DFT results

| Compound | Case | Functional | Remark | Nuclear quadrupole coupling constant C_Q of ⁷¹Ga [MHz] |
|---|---|---|---|---|
| amorphous InGaZnO4 of low density (4.75 g/cm³) | Ga atom (bonded to 4 O at 1.80 to 1.85 Å), defect-free, quenched sample 3 | HSE06 on r2SCAN geometries | such values missed their lab check; a learned potential made the glass | 15.7 |
| amorphous In-Ga-Zn oxide (In:Ga:Zn = 1:3:2) | Ga atom (bonded to 4 O; 3.66 Å from the defect) at an O vacancy holding two H (charge +2; as one H on metal and a hydroxyl; the missing O was bonded to 2 Ga and 1 Zn; nearest metals Ga at 1.9 Å, Ga at 2.0 Å, Zn at 2.9 Å, Ga at 3.3 Å and Ga at 3.3 Å) | HSE06 on r2SCAN geometries | such values missed their lab check; a learned potential made the glass | -14.7 |